Crystal  Space group  System  Method  Result
C6O2N4F6  P21/c  -  DFT-HSE06  calculated least direct gap 5.53 eV
Th4B2C5  C2/m  (111) surface  DFT-r2SCAN  surface energy 1.3 J/m2
Ni3RhSi4  Pm  -  DFT-r2SCAN  formation energy -0.6 eV/atom
trigonal Hf2NbC3  #164  -  the Boltzmann equation for a metal (r2SCAN, scaled by Ziman's formula, with PBEsol's spin-orbit correction)  phonon-limited resistivity at 77 K by Ziman's formula 2.83 μΩ cm